Bi2SbTe3 in P-3m1, trigonal / DFT (PBEsol) / atomic volume: 31.2 Å3/atom
MgZnHf2O6 in R3 / r2SCAN meta-GGA / atomic volume: 11.4 Å3/atom